DFT results

Crystal  Symmetry  Case  Theory  Surface energy [J/m2]
TaMoO4 (010)  #65  -  r2SCAN+U  0.89
LiIn7Ge7O24(SO4)  #1  (010) slab  r2SCAN  1.10